First-principles data

[GGA-PBEsol] perovskite SrTiO3 with 6 Zr for Ti in 8 formula units, one quasi-random cell, stress-free (remark: not checked against measurements): energy relative to 0.25 perovskite SrTiO3 + 0.75 perovskite SrZrO3 = 56.2 meV per formula unit